Computed values

We ran PET-MAD-S 1.6 (machine-learned potential) on monoclinic ordered NbAs₀.₂₅P₀.₇₅ (#9) (Cc atomic arrangement with 38% mixed pairs) and found that its energy relative to the C2 order is -5.197 meV/atom.